{"formula": "amorphous InGaZnO4 (cooled at 3 K/ps)", "case": "In atom (neighbours O at 2.07, 2.11 and 2.18 Å; H at 1.70 Å; nearest metal Ga at 3.32 Å; 1.7 Å from the defect) at interstitial H (charge -1; as H on metal; nearest metals In at 1.7 Å, Zn at 2.5 Å, Ga at 2.7 Å, Ga at 2.7 Å and Ga at 3.6 Å)", "xc": "HSE06 ΔSCF on r2SCAN geometries", "remark": "not checked against measurements; a learned potential made the glass; usually not the lowest form at this charge; includes a lasting rearrangement of the glass; without the cell's charged background, about 0.2 eV higher per unit of positive charge", "ΔBE(In 3d) relative to the In mean in the defect-free film [eV]": 0.57}